At the hybrid DFT (HSE06) level, Hg incorporated on the Ge sublattice in rutile GeO2 (charge +1, spin 1/2, about D2h symmetry, nucleus: Hg with 6 O at 2.00 to 2.08 Å, part of the defect and with the most spin) (remark: the isotropic part lacks core polarization) shows a ¹⁹⁹Hg isotropic hyperfine coupling constant A_iso of -1054 MHz and an anisotropic ¹⁹⁹Hg hyperfine constant b (A∥ = a + 2b) of 140 MHz.